| formula | symmetry | case | functional | remark | result |
|---|---|---|---|---|---|
| tellurium dibromide (TeBr2) | P4_2/mnm, tetragonal | external pressure of 1 GPa | rev-vdW-DF2 | - | harmonic mean of the directional hole effective masses 0.374 mₑ |
| Li2TaNbO6 | R3, rhombohedral | (0001) biaxial strain, ε = +2% | GLLB-SC | doubtful | harmonic mean of the directional hole effective masses 2.387 mₑ |
| H4MnO2BrCl | Cm | - | PBE+U | doubtful | harmonic mean of the directional hole effective masses 1.350 mₑ |
| ZrSn3C4 | P-43m | +1.5% uniaxial strain along [001] | r2SCAN | doubtful | harmonic mean of the directional hole effective masses 0.721 mₑ |
| SnMgO2 | P4mm, tetragonal | external pressure of 4 GPa | LDA | - | harmonic mean of the directional hole effective masses 0.640 mₑ |
| TiTeO4 | Cmmm | - | PBE | - | harmonic mean of the directional hole effective masses 1.986 mₑ |
| Rb4HgP2 | R-3m, rhombohedral | in the unit cell of K4HgP2 | r2SCAN | - | harmonic mean of the directional hole effective masses 1.550 mₑ |
| Tl3GeF7 | P4/mbm, tetragonal | (001) biaxial strain, ε = -0.8% | PBEsol | - | harmonic mean of the directional hole effective masses 1.117 mₑ; strain energy per atom 0.457 meV atom⁻¹; mean biaxial stress (tension positive) -0.300 GPa |